According to r²SCAN, CuCdSn2O4 (space group Amm2, #38) has a magnetic moment of 0.1 μB per atom.
According to GGA-PBEsol, Fe3PtNi8 (space group Pmmm, #47) has a formation energy of -0.1 eV per atom.
According to GGA-PBE, Ni3Fe (space group I4/mmm, #139) has a lattice constant a of 3.540 Å, a lattice constant c of 7.083 Å, a density of 8.678 g/cm³ and a mean distance to the nearest neighbour of 2.503 Å.
According to HSE06@PBE, Sn8S3Se3Te2 (space group Pm, #6) (+3% axial strain in the [100] direction) (remark: doubtful: the k-points may have missed a band edge, or a crossing of bands) has a calculated band gap of 0.7 eV.